{"compound": "AuSbTe2", "space_group": "R3m", "system": "(11-20) surface, 8.3 Å film", "method": "PBE+D3(BJ)", "work function [eV]": 5.04}
{"compound": "rhombohedral TaSiC₂", "space_group": "R3m, No. 160", "system": "(11-20) face, slab thickness = 9.6 Å", "method": "DFT-PBE", "work function [eV]": 4.07}
{"compound": "hexagonal TiS₂", "space_group": "P6₃/mmc, No. 194", "system": "2D form, N = 3 layers", "method": "DFT (LDA)", "work function [eV]": 6.23}
{"compound": "monoclinic ordered NbAs₁.₅P₀.₅", "space_group": "Cm, No. 8", "system": "(010) face, slab thickness = 8.3 Å", "method": "DFT-PBEsol", "work function [eV]": 4.50}